DFT results

Rh6Sc5Zr (C2/m), Rh-site Pd (next to 6 Sc and 2 Zr), substitution level 1/18 by r²SCAN (remark: doubtful) -> substitution energy 0.4 eV